We ran PET-OMat-S (machine-learned potential) on the vanadium molybdenum oxide V₂MoO₆ [P4₂/mnm, no. 136] (remark: doubtful: it relaxed to a cell whose proportions differ from the given one's by over 8%; without LO-TO splitting) and found that its top optical phonon is 768 cm-1.